Computed values

Task: estimate the Boltzmann equation in the hybrid HSE06 result for roterbärite (BiCuPdSe3).
Answer: coherence fraction κC/κL at 300 K (HSE06, BTE) 7.95 %, ratio of κL along the most conductive direction to that along the least conductive at 300 K (Boltzmann transport, HSE06) 1.96, min. principal κL (300 K, BTE, HSE06) 1.11 W/mK, mean relative phonon linewidth at 300 K (BTE, HSE06) 2.51 % and orientation-averaged phonon thermal conductivity at 300 K calculated with the HSE06 hybrid functional 1.5 W/mK

Task: estimate the DFT (r2SCAN) result for Fe3CoGa in R-3m.
Answer: largest local moment 2.94 Bohr magnetons, saturation magnetisation μ_0M_s 1.82 T, magnitude of the spin polarisation P at the Fermi energy 42 % and energetic preference for ferromagnetism over the lowest-lying alternative ordering 88 meV per magnetic atom